First-principles data

## Cu2LaPt3 (Cmmm, No. 65)
MACE-MPA-0 (machine-learned potential) results
remark: without LO-TO splitting
top zone-centre optical mode: 229 1/cm

## IrNbTa2 (Ama2, No. 40)
DFT (PBEsol) results
ΔH_f: -0.5 eV atom⁻¹

## AlIn2N3 (P3m1, No. 156), at 10 GPa
r2SCAN meta-GGA results
volume change: -5.487 %

## CsRbLiInH6 (P3m1), -1.6% biaxial strain in the (0001) plane
r2SCAN meta-GGA results
static ε_r: 9

## Ag2Ni2Zn (I4/mmm, No. 139)
r2SCAN meta-GGA results
softest optical mode frequency at q = 0 (negative if unstable): 90.73 1/cm

## AsGeNa (P6_3mc, No. 186)
PBEsol on HSE06 bands + spin-orbit coupling results
mean mobility of electrons over crystal directions at 300 K: 262.2 cm2/V·s
basal-plane electron mobility at 300 K: 317.0 cm2/V·s
mobility of electrons parallel to the c axis at T = 300 K: 152.7 cm2/V·s
hole mobility μ_h at 300 K (averaged over directions): 62.24 cm2/V·s
μ_h (⊥ c, 300 K): 10.89 cm2/V·s
hole mobility parallel to c at T = 300 K: 164.9 cm2/V·s

## C2Nb3Se4Ta (Cm, No. 8)
DFT-LDA results
calculated bandgap energy: 0.0 eV

## CaCoP2Rh (I-4m2, No. 119), +4.5% shear strain between [110] and [001]
r2SCAN meta-GGA results
remark: without LO-TO splitting
top zone-centre optical mode: 366 1/cm

## Cr3Si (Pm-3n), -3.6% biaxial strain in the (001) plane
optB88-vdW results
density of states within about 0.2 eV of the Fermi energy: 0.659 states/eV per atom
strain-induced change in total energy: 55.41 meV per atom
mean in-plane stress σ_∥ (positive = tensile): -22.86 GPa

## As2SSc3 (P-3m1, No. 164), +3.6% biaxial strain in the (0001) plane, other dimensions held
PET-OMAD-S (machine-learned potential) results
softest optical mode frequency at q = 0 (negative if unstable): 107.8 1/cm

## GaOSc2Ti (P4/mmm, No. 123)
r2SCAN+D3(BJ) results
density of states within about 0.2 eV of the Fermi energy: 0.646 states/eV per atom
spin polarisation in the vicinity of the Fermi level: 6.81 %
maximum atom-resolved spin moment: 0.616 Bohr magnetons

## Al3InP3Sb (R3m, No. 160)
r2SCAN meta-GGA results
calculated lowest direct band-gap energy E_dir: 1.093 eV